Simulation summary

Y5Al2Ge (space group I4/mcm) / r2SCAN / electron population outside the atomic regions per formula unit 0.12
Cs4Ni3O6 (space group P-1) / r²SCAN+U / total magnetic moment per atom 0.15 μB/atom
ordered W0.25Mo0.75Te0.5Se1.5 (space group P3m1) / r²SCAN with spin–orbit coupling (remark: The undoped crystal's own electrons and holes change the coefficient by 10 μV/K or more up to 10¹⁸ per cm³ at 600 K and up to 10²⁰ at 900 K, and the second set's often at heavier doping and lower temperature too. Those values, of which some even have their sign reversed, hang on the gap, and on giving electrons and holes the same relaxation time. r2SCAN usually makes a gap too narrow. HSE06 gives these bands a gap of 0.83 eV) / intrinsic c-axis conductivity per unit relaxation time (σ_c/τ) at T = 300 K 1.7e-07 ×10¹⁸ per Ω m s / intrinsic c-axis conductivity per unit relaxation time (σ_c/τ) at T = 600 K 0.0011 ×10¹⁸ per Ω m s
Au2Pb (space group Fd-3m), 197Au Mössbauer spectrum / r2SCAN / quadrupolar splitting for Au -2.25 mm/s / EFG V_zz (Au) -21.3 ×10²¹ V/m² / electric field gradient asymmetry η at the gold nucleus 0.00
film of RuAs2(101) (Pnnm) on Zn2SnO4(001) (Imma) [spinel (100)] / r²SCAN+rVV10 / interface dipole Δ 1.04 eV
BaCu2SiSeS3 (space group P1) / r2SCAN / √⟨u_a²⟩ of Ba at 298 K 0.120 angstrom / root mean square displacement (RMSD) of Ba along the crystallographic b axis at 298 K 0.133 angstrom / root-mean-square displacement of barium along the c axis at 298 K 0.118 angstrom / √⟨u_a²⟩ of Cu at 298 K 0.158 angstrom / root mean square displacement (RMSD) of Cu along the crystallographic b axis at 298 K 0.124 angstrom / root-mean-square displacement of copper along the c axis at 298 K 0.172 angstrom
K2HgPu3O12 (space group P-1) / r2SCAN / net spin moment μ_S from a spin-orbit calculation 1.86 μB per formula unit
monoclinic gallium oxide, Ga-site Zr adjacent to an O vacancy / HSE06 (remark: Zr_Ga–v_O(+3) is lower with its parts further apart; Zr_Ga–v_O(+2) is lower with its parts further apart) / metastable triple donor level (3+/2+) above E_v 3.12 eV / metastable triple donor level (3+/2+) below E_c 1.08 eV
Li3NpCl8 (space group R-3m) / r²SCAN+rVV10 / ⟨q_Bader⟩(Li) 0.91 e / ⟨q_Bader⟩(Np) 2.37 e / ⟨q_Bader⟩(Cl) -0.64 e
ZrTiI6 (space group C2/m) / r²SCAN with spin–orbit coupling / m_orb(Ti) for M ∥ [104] -0.010 μ_B
Ni2Pt3Cu4 (space group C2/m) / r2SCAN / electric field gradient asymmetry η at the nickel nucleus 0.16
Mg3Ir3Si8 (space group F-43m) / r2SCAN / CIE a* 8
Ba2BiF8 (space group Imm2) / r2SCAN / per-atom electron population of the occupied F(2p) states 5.7 / centroid of the occupied F 2p PDOS (E_VBM = 0) -2.59 eV
CaScAu2Si2 (space group P-6m2), recoil-free γ-ray resonance absorption by gold-197 / r2SCAN / quadrupolar splitting for Au 3.29 mm/s / EFG V_zz (Au) 31.0 ×10²¹ V/m² / electric field gradient asymmetry η at the gold nucleus 0.00
Ca2InSbO6 (space group P21/c), hole transport / HSE06 with spin–orbit coupling (remark: The holes are so heavy that they may hop rather than move in bands, which the calculation assumes) / thermopower at 300 K for a doping level of 1e+18 cm⁻³ 749 μV K⁻¹ / thermopower at 300 K for a doping level of 1e+19 cm⁻³ 550 μV K⁻¹ / thermopower at 300 K for a doping level of 1e+20 cm⁻³ 354 μV K⁻¹ / thermopower at 300 K for a doping level of 1e+21 cm⁻³ 175 μV K⁻¹
LaCo2Zn2 (space group C2/m) / r²SCAN with spin–orbit coupling / orbital moment of Co with magnetisation in the [1 0 −0.28] direction 0.067 μ_B / orbital moment of Zn with magnetisation in the [1 0 −0.28] direction -0.002 μ_B / orbital magnetic moment of zinc with spins along the b axis -0.002 μ_B